Computed values

When substitutional sulfur on the bromine site in a sheet of lanthanum dibromide (1/24 substitution) is calculated with SevenNet-0 (machine-learned potential), the substitutional energy is -0.60 eV. When a neutral nickel vacancy in orthorhombic Y$_{5}$Ni$_{2}$As [Fmmm] (supercell size: 32 atoms) is calculated with HSEsol, the mean density of states in a window of roughly ±0.4 eV centred on E$_{F}$ is 0.661 states/eV per atom. When the (100) surface of BaNiO2 [Cmcm] (5.6 Å film) is calculated with HSE, the E$_{vac}$ − E$_{CBM}$ is 1.85 eV. We ran SG4 on a film with its surfaces parallel to the (110) planes of TiTaMoIr (ca. 9 Å thick) and found that its mean density of states in a window of roughly ±0.2 eV centred on E$_{F}$ is 0.714 states/eV per atom. We ran r²SCAN on a neutral boron interstitial defect in cubic V$_{15}$Ru [Pm-3m] (supercell size: 32 atoms) and found that its maximum host-atom displacement is 0.533 Å. When hexagonal Li$_{6}$AgPdGa$_{4}$Al$_{6}$ [P-62m] is calculated with AM05, the calculated bandgap is 0.00 eV. We ran GGA-PBEsol on a neutral palladium vacancy (next to 1 Ge and 5 Si) in tetragonal Pd$_{3}$Ni$_{3}$GeSi$_{5}$ [P4mm] (supercell size: 48 atoms) and found that its mean density of states in a window of roughly ±0.4 eV centred on E$_{F}$ is 0.310 states/eV per atom. We ran HSE on substitutional lead on the zirconium site (8-fold site) in trigonal Zr$_{5}$Ge$_{3}$O [P-31m] (1/30 substitution) and found that its mean density of states in a window of roughly ±0.4 eV centred on E$_{F}$ is 0.378 states/eV per atom. When the (100) face of tetragonal HfPt$_{8}$ [I4/mmm] (thickness t = 12.6 Å) is calculated with r²SCAN, the specific surface energy is 2.27 J m⁻². We ran PET-MAD-S 1.6 (machine-learned potential) on substitutional aluminum on the niobium site in D022 NbPd$_{3}$ [I4/mmm] (1/9 substitution) and found that its substitutional energy is -0.78 eV. When the (110) surface of PtAgCu2 [P4/mmm] (7.9 Å film) is calculated with HISS, the calculated bandgap is 0.00 eV. When trigonal RbFeO$_{6}$I [P312] is calculated with HSE, the calculated bandgap is 3.14 eV.